Computed values

Within harmonic transition-state theory on r²SCAN+rVV10//rev-vdW-DF2, the dissociation of adsorbed CF2 into adsorbed CF and F on Cu(111) (remark: the same calculation in rev-vdW-DF2 missed its lab check on barriers) is found to have a log10 kf(200 °C) in s⁻¹ of 6.6, a log10 kf(300 °C) in s⁻¹ of 7.7, a log10 kf(400 °C) in s⁻¹ of 8.6 and a log10 of the reverse reaction rate per site in s⁻¹ at unit coverages and 300 °C of 2.8.
The reaction MeSH → SMe* + H* (by S-H scission, on the surface's metal atoms; MeSH = methanethiol) on clean (100)-oriented TiN surface (slab cell with a surface area of 1.16 nm²) was studied in rev-vdW-DF2//r²SCAN+rVV10 (remark: not checked against measurements), where its energy of the adsorbed products relative to the separated reactants equals -0.90 eV.
A C atom (bonded to O and 2 C; one of 6 alike) of gaseous tris(acetylacetonato)cobalt (Co(acac)3) (isolated molecule) was studied in HSE06 ΔSCF on r²SCAN+rVV10 geometries, where its carbon 1s ionisation energy referred to the vacuum level and calibrated against one measured line equals 292.07 eV and its C 1s CLS relative to C coordinated to 4 H in an isolated CH4 molecule equals 1.23 eV.
Within r²SCAN with spin–orbit coupling, the lead tantalum sulfide PbTaS2 [P63/mmc] (relaxed using the r2SCAN functional) is found to have a product of bulk resistivity and electron mean free path for current along a, with constant mean free path of 16.3 ×10⁻¹⁶ Ω m², a resistivity–mean free path product for transport along c, constant-λ approximation of 51.4 ×10⁻¹⁶ Ω m² and a resistivity-mean free path product ρλ in the constant-λ approximation (from the orientationally averaged conductivity) of 21.1 ×10⁻¹⁶ Ω m².
Within a collision-limit estimate on r²SCAN-D4//PBE0-D3(BJ), the gas-phase reaction Ni(allyl)(hfac) → Ni(hfac) + allyl (hfac: hexafluoroacetylacetonato) (remark: not checked against measurements) is found to have a log10(k∞,max/s⁻¹) at 200 °C of -10.5, a log10(k∞,max/s⁻¹) at 300 °C of -5.1 and a log10(k∞,max/s⁻¹) at 400 °C of -1.4.
Within r²SCAN+rVV10, a missing O atom at the (010) 180° domain wall of ferroelectric orthorhombic Hf0.5Zr0.5O2 (space group Pca2₁) (opposite sign of tetragonal distortion in the two domains, no polar-layer offset, local Pbca structure, cations layered along [001], defect of charge +2 at fractional coordinates (0.25, 0.75, 0.25) of the paraelectric parent, 3-coordinated oxygen site, wall area 53 Å² per defect, oxygen crosses the cation plane as the wall moves) (remark: not checked against measurements; uncorrected for its images' field, which can attract the wall) is found to have an activation energy for the domain wall to step through the defect (easier direction) of 0.943 eV, a barrier to the wall stepping through the defect in the less favourable direction of 1.066 eV, an overall DW propagation barrier across the defect site (easier direction) of 1.116 eV and an overall barrier to wall passage through the defect, higher-barrier direction of 1.117 eV.
gaseous SiMe3(OAc) (name: (acetato)trimethylsilane) was studied in ωB97M-V without VV10//ωB97X-D3(BJ), where its permanent dipole moment equals 1.77 D.
the first transition state in the aqueous cleavage of the Si-N bond of Si(OSiH3)3-NHSiH3 (a cluster model of silicon oxynitride) by water (helped by H3PO4) (3 further explicit waters, etchant at 1 mol/L, associative path; at this point: Si-O forms) was studied in B3LYP-D4/C-PCM, where its interatomic distance r(Si-N) for the bond to the departing group equals 1.866 Å, its magnitude of the imaginary wavenumber equals 109 cm^-1, its Si-O distance (forming bond) equals 2.288 Å and its angle between the forming bond and the leaving-group bond equals 178 deg.
Within r²SCAN+rVV10, an S atom (bonded to 4 F, and to 2 Si of the surface) of intact adsorbed SF4 on bare Si(100) in the p(2×2) buckled-dimer reconstruction (surface concentration Γ = 0.85 nm⁻²) (remark: at best metastable, as a reacted form is lower) is found to have a S-F bond length (min) of 1.62 Å, a longest S–F bond length of 1.68 Å, a length of the shortest bond from sulfur to surface silicon of 2.32 Å, a longest S–Si(surf) bond length of 2.36 Å and a Δz above the uppermost heavy atom of the adsorbate-free surface of 1.6 Å.
As on In's site in zinc-blende InP [F-43m] (neutral, 1e20 defects/cm³, 300 K, relaxation-time approximation) was studied in PBEsol (partly with r²SCAN force constants) + T-matrix and Boltzmann transport (remark: the same calculation in r2SCAN missed its lab check; from a small supercell, whose images affect the defect strongly), where its ν at 50% cumulative κL equals 1.0 THz and its phonon mean free path at 50% cumulative thermal conductivity equals 120 nm.
the reaction Ni(CH2CHCH2)(CH2CHCH)* → Ni(CH2CHCH2)* + CH2CHCH* on Ni/Si-terminated NiSi(111) was studied in rev-vdW-DF2 (remark: this method puts whole depositions too far uphill), where its surface reaction energy ΔE, each adsorbate in its own cell equals -0.59 eV.
Within LAK on r²SCAN geometries, an O atom (neighbours Ga at 1.94 Å (which has 4 O), Ga at 1.98 Å (3 O), In at 2.23 Å (6 O), In at 2.41 Å (5 O); 1.71 Å from the defect) at an O vacancy (charge 0; the missing O was bonded to 1 In and 2 Ga; nearest metals Ga at 1.4 Å, In at 1.9 Å, Ga at 2.0 Å, In at 3.5 Å and In at 3.6 Å) in a-In–Ga–Zn–O with cation ratio In:Ga:Zn = 4:1:1 (remark: such values missed their lab check; a learned potential made the glass) is found to have a ¹⁷O quadrupolar coupling constant C_Q of 2.67 MHz and a η (EFG) of 0.47.
The reaction Ru(tmm)(CO)3 → Ru(tmm)(CO)2* + CO (Ru(tmm)(CO)3 = tricarbonyl(trimethylenemethane)ruthenium) at a full inhibitor layer of (dimethylamino)dimethyl(3,3,3-trifluoropropyl)silane (bound by SiMe2(C2H4CF3)(NMe2) + H* → SiC5H10F3* + C2H7N; 0.7 per nm²) on methylated amorphous SiO2 with 2.8 × 10¹⁴ Si-CH3/cm² and 1.4 × 10¹⁴ OH/cm² (SiOCH model) (slab cell with a surface area of 1.45 nm²) was studied in HSE06-D3(BJ)//r²SCAN+rVV10 (remark: not checked against measurements; one patch of a glass that a learned potential made; the slab may have a lower form), where its transition-state energy relative to the separated reactants equals 1.32 eV, its activation energy from the adsorbed state equals 1.95 eV, its change in transition-state energy on inhibition, inhibited minus uninhibited, most favourable site on each surface equals 0.17 eV, its energy of the adsorbed products relative to the separated reactants equals 1.31 eV and its net reaction energy with reactants and products at infinite separation equals 1.45 eV.
Within ωB97M-V/SMD//B3LYP-D4, acetic acid-induced Ga–O scission in Ga(OH)2(H2O)-OGa(OH)2(H2O) (a cluster mimicking Ga2O3) in aqueous medium (3 additional explicit water molecules, 1 M etchant, pathway in which the metal first binds the incoming group) (remark: this method missed its lab check; the metal has fewer neighbors than in many solids, so may react far more easily than its film; the metal may hold too few waters; ωB97M-V's barriers on metals are below measured ones; forms with a further bridge, which can be much lower, were left out) is found to have a gas-phase electronic energy term in the Gibbs free energy barrier ΔG‡ at 25 °C of 51.5 kJ/mol, a ΔΔG‡_solv (continuum model, 25 °C) of 6.4 kJ/mol, a ZPE part of the Gibbs barrier (25 °C) of -10.8 kJ/mol, a thermal correction to ΔH‡ at 25 °C (ZPE not included) of 0.0 kJ/mol and a −TΔS‡ at 25 °C of -1.6 kJ/mol.
The reaction 1/2 O2(g) → O(surface) on initially bare Al(100), after adsorbing 0.8 O per nm² (1.27 nm² cell) was studied in rev-vdW-DF2//r²SCAN+rVV10 (remark: r2SCAN+rVV10 missed its lab check; a rebuilt layer, which a real surface needn't reach), where its mean reaction energy between zero coverage and this coverage equals -4.20 eV.
Within RPBE//rev-vdW-DF2, the elementary step CH3CHCH2* + * → CH3CCH2* + H* on tetragonal WSi2(112) with Si termination (remark: not checked against measurements) is found to have a surface reaction energy ΔE, each adsorbate in its own cell of -0.12 eV.